Ge$_{2}$Sn$_{4}$Se$_{5}$Te (P3m1) / SCAN (remark: doubtful: it includes the strain energy of another functional's geometry) / formation energy -0.28 eV per atom